First-principles data

Compound & Space group & Case & Method & Remark & Result \\
\hline
Mo3VTe8 & P-6m2, hexagonal & neutral Vac_Mo (site 1 of 2), 36 atoms per supercell & r2SCAN meta-GGA & doubtful: the moment doesn't fit the electron count, so bands are partly filled on this k-mesh & total magnetization of the cell 4 Bohr magnetons; largest atomic spin magnetic moment 1.246 Bohr magnetons \\
Ir8Co & I4/mmm & neutral Co-on-Ir antisite (next to 2 Co and 10 Ir), 27-atom cell & DFT (PBEsol) & doubtful & total magnetization of the cell 2.85 Bohr magnetons \\
Ba3Au2Zn2As4 & P-3m1, trigonal & Cd_Au, 1/6 substitution & r2SCAN0 & doubtful & total magnetization of the cell 0.500 Bohr magnetons; largest atomic spin magnetic moment 0.048 Bohr magnetons \\
ordered Zr0.75Ti0.25O2 & P-43m, cubic & N_O (4-fold site), N doping level: 12.5% & TASK & - & total magnetization of the cell 1 Bohr magnetons; largest atomic spin magnetic moment 0.273 Bohr magnetons \\